Calculated properties

DFT-r2SCAN gives NiCo₄Te₁₀ [C2/m] a formation energy of -0.17 eV/atom.
DFT-r2SCAN gives CoCuGe2 [P21] a formation energy of 0.20 eV/atom.
DFT-HSE06 predicts that La5YSc4Al5SiO23N [P1] has a formation energy of -3.41 eV/atom.
optB88-vdW gives Sr₂C₁₃O₂ [P321] a formation energy of -0.62 eV/atom.